First-principles data

With r2SCAN+rVV10//rev-vdW-DF2, we obtain for CH3OH* dissociation to CH2OH* and H* on the Ru(0001) surface at a Cp precoverage of 1.9 nm⁻² (lateral cell area: 1.59 nm²) (remark: the same calculation in rev-vdW-DF2 missed its lab check on clean surfaces' barriers; the clean surface's cell may differ in width) an ETS(covered) − ETS(clean), both relative to the gas phase of 0.22 eV.